WC gives the (010) surface of Ag3Cd2BiO6 in C2/m (10.1 Å film) a density of states within about 0.2 eV of the Fermi level of 0.268 states/eV per atom.